Computed values

La2AuZnGe2 (Pmm2) was studied in r2SCAN, where its mean Bader charge (La) equals 1.59 e, its mean Bader charge (Au) equals -1.16 e, its mean Bader charge (Zn) equals -0.33 e and its mean Bader charge (Ge) equals -0.84 e.